First-principles data

Within MACE-MPA-0 (machine-learned potential), a neutral As-on-Al antisite (As$_{Al}$) in tetragonal In$_{2}$AlAs$_{3}$ (I-4m2, tetragonal) (30-atom cell, μ$_{i}$ = μ$_{i}$(pure element)) is found to have a defect formation energy of 1.82 eV.
A 2D form of hexagonal HfTe$_{2}$ (P6$_{3}$mc, hexagonal) (2-layer-thick film) was studied in PBE+D3(BJ), where its D(E) averaged from about 0.2 eV below to about 0.2 eV above E$_{F}$ equals 0.284 states/eV per atom.
A neutral Te-on-Ge antisite (Te$_{Ge}$) in trigonal Ge$_{2}$As$_{2}$Te$_{5}$ (P-3m1, trigonal) (36 atoms per supercell) was studied in rVV10, where its calculated energy of the lowest unoccupied state relative to the highest occupied state equals 0.000 eV.
The (110) face of tetragonal FeCo$_{2}$Ni$_{3}$ (P4mm, tetragonal) (5.2 Å thick film) was studied in r²SCAN (remark: doubtful: it includes the strain energy of another functional's geometry), where its surface energy equals 2.49 J/m2.
orthorhombic LaPd$_{2}$As$_{2}$ (Fmmm, orthorhombic) was studied in vdW-DF-cx, where its calculated band gap equals 0.00 eV. Measurements on LaPd2As2 (collapsed 122 structure) find a band gap of 0 eV (a metal, no gap).
orthorhombic ScTaGa$_{2}$As$_{2}$ (F222, orthorhombic) was studied in GGA-PBEsol, where its enthalpy of formation equals -0.48 eV per atom.
Within optB88-vdW, a neutral interstitial Li atom (Li$_{i}$) in hexagonal Pb$_{6}$SiO$_{8}$ (P6$_{3}$mc, hexagonal) (30-atom cell, μ$_{i}$ = μ$_{i}$(pure element)) is found to have a defect formation energy of -1.84 eV.
A neutral Sc-on-In antisite (Sc$_{In}$) (site 2 of 2) in monoclinic ScInN$_{2}$ (P2/m, monoclinic) (24 atoms per supercell) was studied in DFT-LDA, where its calculated largest spacing between adjacent energy levels near the Fermi level equals 1.209 eV and its calculated energy of the lowest unoccupied state relative to the highest occupied state equals 1.209 eV.
Within DFT-LDA, a two-dimensional crystal of WNbTe4 is found to have a work function of 5.19 eV.
Within GGA-PBEsol, the (11-20) surface of θ-TaN (P-6m2) (8.8 Å film) is found to have a D(E) averaged from about 0.2 eV below to about 0.2 eV above E$_{F}$ of 0.517 states/eV per atom.
A sheet of HfZrS4 (C2/m) (1 layer) was studied in PET-OMAD-S+D3(BJ) (machine-learned potential), where its cleavage energy E$_{cl}$ equals 0.67 J/m2.
monoclinic InAl$_{3}$N$_{2}$P$_{2}$ (Pm, monoclinic) was studied in r²SCAN, where its calculated band gap equals 0.00 eV.
orthorhombic InAl$_{2}$As$_{2}$Sb (Imm2, orthorhombic) was studied in PET-OMat-S+D3(BJ) (machine-learned potential), where its minimum optical phonon frequency ω$_{min}$ at the Γ point (imaginary modes negative) equals 48.56 1/cm.
A 2D form of trigonal InGaSe$_{2}$ (P3m1, trigonal) (1-layer-thick film) was studied in PBE+D3(BJ) (remark: doubtful), where its ionization potential (IP) equals 5.83 eV.
Within SCAN, Sb substituting for Cd in CsCdBr3 (P63/mmc) (1 in 6) (remark: doubtful: it includes the strain energy of another functional's geometry) is found to have a substitutional energy of 3.18 eV.
Within GGA-PBEsol, the (10-10) surface of Cr3NiSb4 (P-3m1) (6.8 Å film) is found to have a net magnetic moment μ of 1.18 Bohr magnetons per atom.